Calculated properties

## Bi2MgF12 in No. 2
HSE06+D3(BJ) results
remark: doubtful
hole mass (harmonic mean over directions): 4.004 m_e

## SnAs2Te4 in No. 166
r²SCAN+rVV10 results
remark: doubtful: the gap is so narrow that the bands may be inverted
hole mass (harmonic mean over directions): 0.118 m_e

## Ga2SiSe in No. 122
LDA results
hole mass (harmonic mean over directions): 0.168 m_e
shear modulus (Hill average): 35.41 GPa
Young's modulus (Hill average): 90.51 GPa
elastic constant C11: 98.84 GPa
elastic constant C12: 54.33 GPa

## Zn2BeSeTe2 in No. 186
LDA results
hole mass (harmonic mean over directions): 0.266 m_e

## CdBeSSe in No. 26
SCAN+rVV10 results
hole mass (harmonic mean over directions): 0.463 m_e

## Bi2KCsO4 in No. 5
PBEsol results
hole mass (harmonic mean over directions): 1.805 m_e
shear modulus (Hill average): 10.04 GPa
Young's modulus (Hill average): 26.08 GPa
Poisson's ratio (Hill average): 0.298
longitudinal speed of sound in a polycrystal: 2.373 km/s

## La3Ca3AsP2S3 in No. 8
PBEsol results
hole mass (harmonic mean over directions): 0.620 m_e
shear modulus (Hill average): 38.88 GPa
Young's modulus (Hill average): 96.72 GPa
highest zone-centre vibration of the computed cell: 260.8 cm⁻¹
energy of mixing from CaLaAsS and CaLaPS in the R3m structure: 0.965 meV/atom
Poisson's ratio (Hill average): 0.244

## HgAg2Br2I2 in No. 1
PBEsol results
hole mass (harmonic mean over directions): 0.469 m_e
shear modulus (Hill average): 5.09 GPa
Young's modulus (Hill average): 13.62 GPa
Poisson's ratio (Hill average): 0.339
longitudinal speed of sound in a polycrystal: 1.878 km/s

## YScIn2N4 in I4/mmm
TASK results
remark: doubtful
hole mass (harmonic mean over directions): 0.591 m_e

## YPO2S in No. 156
r²SCAN+rVV10 results
remark: doubtful
hole mass (harmonic mean over directions): 1.381 m_e

## P4Se4Br3Cl in No. 8
rVV10 results
hole mass (harmonic mean over directions): 0.782 m_e
shear modulus (Hill average): 11.67 GPa
Young's modulus (Hill average): 29.83 GPa
Poisson's ratio (Hill average): 0.278

## spinel Al2MgSe4
r2SCAN results
hole mass (harmonic mean over directions): 0.640 m_e

## SnGe5N8 in No. 216
PBEsol results
hole mass (harmonic mean over directions): 0.951 m_e
shear modulus (Hill average): 137.3 GPa
Young's modulus (Hill average): 340.9 GPa
elastic constant C11: 329.1 GPa
elastic constant C12: 164.6 GPa

## Sn3ZrS7Se in No. 156
rVV10 results
hole mass (harmonic mean over directions): 0.547 m_e
shear modulus (Hill average): 21.06 GPa
Young's modulus (Hill average): 53.03 GPa
elastic constant C11: 116.5 GPa
elastic constant C12: 31.26 GPa

## Ba2ZrSnO6 in P4/mmm
r2SCAN results
remark: doubtful
hole mass (harmonic mean over directions): 1.410 m_e

## Bi3SbSe2Te4 in Pm
HSE06+D3(BJ) results
hole mass (harmonic mean over directions): 0.072 m_e
energy of mixing from Sb2SeTe2 and Bi2SeTe2 in the R-3m structure: 1.563 meV/atom

## TlNaS in No. 129
LDA results
hole mass (harmonic mean over directions): 1.354 m_e

## Au2K2SeS3 in No. 38
PBEsol results
hole mass (harmonic mean over directions): 1.945 m_e
shear modulus (Hill average): 12.33 GPa
Young's modulus (Hill average): 31.97 GPa
highest zone-centre vibration of the computed cell: 322.7 cm⁻¹
energy of mixing from KAuSe2 and KAuS2 in the P4/mbm structure: 3.619 meV/atom
Poisson's ratio (Hill average): 0.296

## CaBa5Si2O2 in No. 44
HLE16 results
hole mass (harmonic mean over directions): 0.393 m_e

## Ba3GeS2O3 in No. 160
mBEEF results
remark: doubtful
hole mass (harmonic mean over directions): 1.006 m_e

## Cd3SbBrCl2 in No. 6
PBEsol+D3(BJ) results
hole mass (harmonic mean over directions): 0.189 m_e

## Al4P3As in No. 38
TASK results
hole mass (harmonic mean over directions): 0.392 m_e

## Mg5ZnS2Te4 in Cm
rMGGAC results
hole mass (harmonic mean over directions): 0.748 m_e

## Li2GeSe3 in No. 44
PBEsol results
hole mass (harmonic mean over directions): 0.904 m_e